- HfCo$_3$Si$_2$ (#12): DFT-r2SCAN magnetic moment per atom 0.0 Bohr magnetons per atom
- ThCCl (#12): r2SCAN+rVV10 magnetic moment per atom 0.0 Bohr magnetons per atom
- Mg8Hg16Cd7ZnS32 (I-42m), (110) surface: DFT-r2SCAN γ$_{surf}$ 0.4 J/m2
- Hg3TeS2 (C2): r2SCAN with spin-orbit coupling r²SCAN band gap including spin–orbit coupling 0.89 eV
- (111)-oriented double perovskite Sr$_2$GdRuO$_6$ surface: DFT-r2SCAN γ$_{surf}$ 1.2 J/m2
- (001)-oriented tetragonal Mo$_5$Si$_3$ surface: DFT-r2SCAN γ$_{surf}$ 2.4 J/m2
- Ho3Fe5O12 (Ia-3d), (100) surface, on: cation: r2SCAN+U (remark: with the H2O split) adsorption energy E$_{ads}$ of H$_2$O on a surface metal or metalloid cation -2.53 eV
- TiNb2Si6 (C222): DFT-r2SCAN formation energy per atom -0.5 eV/atom
- BaVN2 (Cmce): DFT-r2SCAN density 5.43 g/cm3, ΔE vs. competing phases 25 meV atom⁻¹, E$_{coh}$ 5.36 eV/atom
- (100)-oriented Zr$_5$SiSb$_2$ surface (#140): DFT-r2SCAN (remark: on (100), next to Zr) energy barrier for H$_2$O dissociation from the molecularly adsorbed state (r²SCAN) 0.08 eV, DFT-r2SCAN energy of side-by-side H$_2$O dissociation products -3.67 eV, DFT-r2SCAN transition-state energy for bond cleavage in H$_2$O -0.982 eV
- CsCl-type RuSi (#221), isolated Au solute atom: DFT-PBEsol Au solution enthalpy 1.52 eV, solution energy of Au referenced to its chemical potential at saturation 1.52 eV, lattice volume change per dissolved gold atom 6.3 Å³
- ScCuAl (#38): DFT-r2SCAN compression modulus 106 GPa
- Bi3SbTe6 (R-3m), interstitial H: the study of a defect (r2SCAN+rVV10, against HSE06's band edges) defect formation energy (DFE) with E$_F$ at the center of the band gap, under defect-favoring growth conditions 1.54 eV
- rock salt BaTe (#225): DFT-HSE06 computed E$_{gap}$ 2.3 eV
- beta-Ga2O3 (C2/m): r2SCAN+rVV10 computed min. direct gap 3.08 eV [experiment: smallest direct gap 4.9 eV (β, ARPES)]
- NdAu2Ge2 (I4/mmm, #139): DFT-r2SCAN modulus of rigidity 36 GPa, Young's modulus (Y) 98 GPa